At the vdW-DF-C09 level, FeGe<sub>2</sub>F<sub>6</sub> [P-1, triclinic] (-2% (001) biaxial strain) shows a largest local spin magnetic moment μ<sub>spin</sub> of 3.646 μB.

According to HSE06 hybrid DFT, Ca<sub>3</sub>GeO<sub>5</sub> [P-43m, cubic] has a calculated band-gap energy of 4.06 eV.

According to DFT (PBEsol), CuAuSn [I4/mmm] has a V/N of 17.7 Å³ per atom.

At the PBEsol+D3(BJ) level, InAl<sub>2</sub>C [P6<sub>3</sub>/mmc, hexagonal] (at p = 4 GPa) shows an electronic density of states near the Fermi level (within about 0.2 eV) of 0.134 states/eV per atom.

According to PET-OMat-S (machine-learned potential), Mo<sub>6</sub>Al<sub>7</sub> [R-3m, rhombohedral] has a bulk modulus of 162 GPa.

According to r2SCAN+D3(BJ), Bi4SSeTe4 [Cm] has a V/N of 32.2 Å³ per atom.

According to r2SCAN meta-GGA, Cu<sub>4</sub>I<sub>3</sub>Cl [P-43m, cubic] ((001) in-plane biaxial strain of -1.5%, no out-of-plane cell relaxation) has an electron band mass of 0.22 m_e.

According to PET-OMAD-S (machine-learned potential), La<sub>2</sub>Au<sub>3</sub>AlSn<sub>4</sub> [P-4m2, tetragonal] has a min. optical phonon freq. at Γ (imag. as negative) of -61.59 cm^-1.

According to SevenNet-l3i5 (machine-learned potential), Ag<sub>3</sub>CuSn<sub>2</sub> [Amm2, orthorhombic] has a min. optical phonon freq. at Γ (imag. as negative) of 22.68 cm^-1.

According to r2SCAN meta-GGA, Fe3Pd8 [C2/m] has a bulk modulus of 183 GPa.

At the rev-vdW-DF2 level, Hf<sub>4</sub>SnS<sub>3</sub>Se<sub>7</sub> [P3m1, trigonal] (uniaxial [1-100] strain of +0.8%) shows a strain energy per atom of 0.516 meV atom⁻¹ and a σ (uniaxial, tension positive) of 0.902 GPa.

According to r2SCAN meta-GGA, Ca<sub>2</sub>NbN<sub>3</sub> [C2/c, monoclinic] (-3% (010) biaxial strain) has an a-axis length of 5.735 Å, a b lattice parameter of 10.87 Å, a length of lattice vector c of 11.67 Å, a D<sub>calc</sub> of 3.937 g/cc, a mean nearest-neighbor separation of 2.061 Å and a minimum first-shell distance around Nb of 1.865 Å.